Q: What does r2SCAN give for a (010)-oriented monoclinic ordered TiSi0.5Ge0.5 surface (space group C2/m) (3.6-Å-thick slab)?
A: The surface energy is 1.68 J/m2.

Task: estimate the PBE result for the (100) surface of rutile MoO2 (space group P42/mnm) (11.7 Å film) (remark: doubtful).
Answer: surface energy 1.18 J/m2

Task: estimate the SevenNet-0 (machine-learned potential) result for a (110)-oriented zinc-blende mercury selenide surface (10.9-Å-thick slab).
Answer: surface energy 0.11 J/m2

Task: estimate the SevenNet-l3i5 (machine-learned potential) result for the (110) surface of Ni2Cu3 (space group I4/mmm) (5.3 Å film).
Answer: surface energy 1.71 J/m2

Q: What does vdW-DF-cx give for a (001)-oriented monoclinic CoNi3Si4 surface (space group P21/m) (7.7-Å-thick slab) (remark: doubtful: it includes the strain energy of another functional's geometry)?
A: The surface energy is 2.33 J/m2.

Task: estimate the PET-OMat-S (machine-learned potential) result for a (100)-oriented bronze-phase titanium dioxide surface (17.5-Å-thick slab).
Answer: surface energy 0.74 J/m2
In the lab, TiO2 (rutile, P42/mnm) shows a mean surface energy of 2.2 J/m² (calorimetry).

Q: What does PET-MAD-S 1.6 (machine-learned potential) give for a (100)-oriented monoclinic ordered Zr0.5Ti0.5Ge0.5Si1.5 surface (space group C2) (8.6-Å-thick slab)?
A: The surface energy is 1.46 J/m2.

Q: What does rigid-ion Morse (force field) give for a (100)-oriented tetragonal ordered Mg0.2Zn0.8O surface (space group I-4) (7.2-Å-thick slab)?
A: The surface energy is 2.02 J/m2.